Simulation summary

PET-MAD-S 1.6+D3(BJ) (machine-learned potential) predicts that AlGa6InN8 in Cm, monoclinic has an E<sub>mix</sub> (ref. InGa<sub>3</sub>N<sub>4</sub> and AlGa<sub>3</sub>N<sub>4</sub>, both Cm) of 4.984 meV/atom.
r²SCAN gives Al<sub>2</sub>InGa<sub>9</sub>N<sub>12</sub> in Cm (remark: doubtful: it includes the strain energy of another functional's geometry) an E<sub>mix</sub> (ref. InGa<sub>3</sub>N<sub>4</sub> and AlGa<sub>3</sub>N<sub>4</sub>, both Cm) of -8.909 meV/atom.